Relaxed structures from a DFT study of the gas-phase protolysis MoO2I2 + CH3CH(CH3)OH → MoO2(CH3CH(CH3)O)I + HI

They can include metastable forms and fragments. Learned potentials proposed many of the starting structures.

A free molecule (3 C, 7 H, 1 I, 1 Mo and 3 O atoms, singlet), relaxed in ωB97X-D3(BJ):
15
pbc="F F F"
Mo 0.241 1.045 1.902
C -0.95 0.302 -1.196
H -0.289 1.184 -1.164
H -1.045 -0.012 -2.247
H -1.946 0.591 -0.829
C -0.375 -0.831 -0.359
H -1.044 -1.706 -0.403
C 1.032 -1.236 -0.769
H 1.716 -0.375 -0.702
H 1.409 -2.04 -0.119
H 1.033 -1.598 -1.808
O -0.368 -0.455 1.036
I -1.728 2.69 2.3
O 0.912 0.615 3.366
O 1.402 1.827 0.992

The reactants' complex (3 C, 8 H, 2 I, 1 Mo and 3 O atoms, singlet), relaxed in ωB97X-D3(BJ):
17
pbc="F F F"
Mo 0.917 1.914 1.545
I 0.436 3.679 -0.365
I -0.716 0.695 3.198
O 2.199 0.928 1.17
O 1.53 3.013 2.627
C 0.809 -1.021 -1.261
H 0.974 -2.104 -1.366
H 0.467 -0.637 -2.237
H 1.767 -0.546 -1.005
C -0.228 -0.753 -0.182
H 0.139 -1.115 0.789
C -1.595 -1.351 -0.47
H -2.298 -1.106 0.34
H -1.52 -2.446 -0.554
H -2 -0.963 -1.419
O -0.37 0.682 0.017
H -0.51 1.131 -0.828
